vdW-DF-cx gives Sn7C (P-43m) an energy of formation of 0.38 eV/atom.

r2SCAN+D3(BJ) predicts that an isolated sheet of In2GaTeSe2 (Cm) (1L) has an energy of formation of -0.51 eV/atom.

TM predicts that HfPtSi (P21/m) (remark: doubtful: it includes the strain energy of another functional's geometry) has an energy of formation of -1.18 eV/atom.

LDA predicts that NbPdSi (P-62m) (remark: doubtful: it includes the strain energy of another functional's geometry) has an energy of formation of -0.69 eV/atom.